Calculated properties

the study of a defect (r2SCAN, against HSE06's band edges, with one trapped carrier's self-interaction removed) gives a P_S center in BeAgNaSiS4 (space group I-4, no. 82) a defect's formation energy in mid-gap, under the growth that favours it of 1.79 eV. r2SCAN+rVV10 gives Gd2KONI2 (space group Cmme, no. 67) a volume of 25.9 Å³ per atom.